Calculated properties

Task: estimate the r²SCAN result for Mn5Sb2O12 (space group R-3).
Answer: density 5.67 g/cm³, energy above competing phases 50 meV/atom and cohesive energy 4.76 eV/atom